{"formula": "Os monomer on Rh(111)", "xc": "r2SCAN+rVV10", "remark": "this method missed its lab check on metal adatoms; functionals disagree on its spin; the slab's magnetism may be an artefact", "adatom adsorption energy E_ads (gas-phase atom as zero, negative if bound) [eV]": -5.417}